First-principles data

We ran DFT (PBEsol) on a substitutional Al impurity at the Si site in orthorhombic Ge8SiC (Imm2, no. 44) (1 in 5) and found that its density of states N(E) averaged over approximately EF ± 0.4 eV is 0.128 states/eV per atom.

When Se substituting for S (4-fold site) in Nb6SnS8 (P-3) (1 in 24) is calculated with hybrid DFT (HSE06), the density of states N(E) averaged over approximately EF ± 0.4 eV is 0.135 states/eV per atom.

We ran MS2 on a neutral H interstitial in RuRh2 (P-3m1) (27-atom cell) and found that its density of states N(E) averaged over approximately EF ± 0.4 eV is 1.025 states/eV per atom.

We ran r2SCAN+SOC on rhombohedral ZnCu2AgSc4 (R-3m, no. 166) and found that its density of states N(E) averaged over approximately EF ± 0.4 eV is 0.754 states/eV per atom.

We ran DFT (PBEsol) on YPt5AlGa (Fmm2) and found that its density of states N(E) averaged over approximately EF ± 0.4 eV is 0.242 states/eV per atom and its ΔE_mix vs. I4/mmm YPt5Al2 and I4/mmm YPt5Ga2 is -0.197 meV per atom.

When hexagonal NbW2TiSe8 (P-6m2, no. 187) is calculated with rVV10, the density of states N(E) averaged over approximately EF ± 0.4 eV is 0.393 states/eV per atom.

We ran DFT (r2SCAN) on a neutral vacancy on the Ni sublattice in hexagonal Ni2ScSi (P6_3/mmc, no. 194) (32-atom cell) and found that its density of states N(E) averaged over approximately EF ± 0.4 eV is 0.506 states/eV per atom.

When tetragonal PdCo2Sc3 (P4/mmm, no. 123) is calculated with hybrid DFT (HSE06), the density of states N(E) averaged over approximately EF ± 0.4 eV is 0.328 states/eV per atom, the degree of spin polarisation around EF is 39.80 % and the maximum atom-resolved spin moment is 1.515 μ_B.

When a neutral Rh-on-Ta antisite defect (next to 8 Rh and 4 Ta) in tetragonal Rh2IrTa3 (P4/mmm, no. 123) (24-atom cell) is calculated with DFT (PBEsol), the density of states N(E) averaged over approximately EF ± 0.4 eV is 0.738 states/eV per atom.

When neutral N at an interstitial site in hexagonal Ru6CaP4 (P-6m2, no. 187) (33-atom cell) is calculated with hybrid DFT (HSE06), the density of states N(E) averaged over approximately EF ± 0.4 eV is 0.358 states/eV per atom.

When a substitutional Si impurity at the P site (site 3 of 3) in monoclinic Al2Ga6N5P3 (Cm, no. 8) (1 in 6) is calculated with HISS, the density of states N(E) averaged over approximately EF ± 0.4 eV is 0.042 states/eV per atom.

We ran DFT (r2SCAN) on Si substituting for Ga in θ-CuGa2 (P4/mmm) (6.25% Si) and found that its density of states N(E) averaged over approximately EF ± 0.4 eV is 0.251 states/eV per atom.

When a neutral Mn-on-Pt antisite defect in tetragonal Pt2MnZr (P4/mmm, no. 123) (32-atom cell) is calculated with r2SCAN+rVV10, the density of states N(E) averaged over approximately EF ± 0.4 eV is 0.539 states/eV per atom, the degree of spin polarisation around EF is -67.54 %, the net spin magnetization integrated over the cell is 26.62 μ_B and the maximum atom-resolved spin moment is 3.623 μ_B.

When a substitutional Pd impurity at the Rh site in tetragonal CuPtRhNb (I-4m2, no. 119) (1 in 8) is calculated with r2SCAN+rVV10, the density of states N(E) averaged over approximately EF ± 0.4 eV is 0.394 states/eV per atom.

We ran rev-vdW-DF2 on TiPt8 (I4/mmm) and found that its density of states N(E) averaged over approximately EF ± 0.4 eV is 0.836 states/eV per atom.

We ran DFT (r2SCAN) on a substitutional Bi impurity at the Sb site (4-fold site) in orthorhombic ZnPdBaSb2 (Cmme, no. 67) (1 in 12) and found that its density of states N(E) averaged over approximately EF ± 0.4 eV is 0.277 states/eV per atom.